Simulation summary

NaGaSTe (space group Cc, no. 9) by DFT-PBEsol → aggregate shear-wave velocity V_S 1.649 km s⁻¹, Θ_D (elastic) 183.1 K
La2Cu2Sn (space group Immm, no. 71) by PET-OMat-S (machine-learned potential) → minimum optical phonon frequency ω_min at the Γ point (imaginary modes negative) 61.80 cm^-1
Sr4GeTeI2 (space group P2/m, no. 10), ε_[100] = +3%, uniaxial by DFT-HSE06 → atomic volume 40 Å3/atom
TiTaAl2 (space group Cmmm, no. 65) by DFT-HSE06 (remark: doubtful: it includes the strain energy of another functional's geometry) → formation energy from the elements -0.4 eV/atom
La2NiZn (space group Fm-3m, no. 225) by DFT-r2SCAN → atomic volume 24 Å3/atom
CoPt3O6 (space group Cmmm, no. 65), 2 GPa by DFT-r2SCAN (remark: not the ground state) → highest spin magnetic moment among all atomic sites 2.663 Bohr magnetons
NbNi2Cu (space group P4/mmm), on the lattice of NbIr2Cu by DFT (LDA) → DOS within ~0.2 eV of E_F 2.294 states/eV per atom, average v_F 1.361 10⁵ m/s, degree of spin polarisation around E_F 9.51 %, highest spin magnetic moment among all atomic sites 0.197 Bohr magnetons
HfZnCuAl (space group F-43m, no. 216) by DFT-HSE06 → K_0 121 GPa
BaTa2As2O11 (space group R-3m, no. 166) by MACE-MPA-0 (machine-learned potential) → atomic volume 16 Å3/atom
MnCo2Sn (space group Fm-3m, no. 225), biaxial ε_∥ = -3%, (001) plane by PET-OMat-S (machine-learned potential) → strain energy per atom 16.29 meV/atom, average in-plane normal stress (+ tensile, − compressive) -6.037 GPa
CsLiAg2Te2 (space group P-3m1, no. 164) by r2SCAN+D3(BJ) → calculated E_g 1.2 eV
ZrNb3C3 (space group R3m, no. 160), 1.5 GPa by HSE03 (remark: doubtful: the average over energy may be far from the value at the Fermi level itself, and can even change the other way) → DOS within ~0.2 eV of E_F 0.599 states/eV per atom
TiSiO4 (space group I4_1/a, no. 88) by DFT-r2SCAN → atomic volume 9 Å3/atom
ZrGeO4 (space group Cmmm, no. 65) by vdW-DF-cx → formation energy from the elements -2.6 eV/atom
Zr4TiGa (space group P4/mmm, no. 123) by DFT-HSE06 → K_0 103 GPa
NiRe2O8 (space group P-3m1) by r2SCAN+rVV10 → minimum optical phonon frequency ω_min at the Γ point (imaginary modes negative) -34.99 cm^-1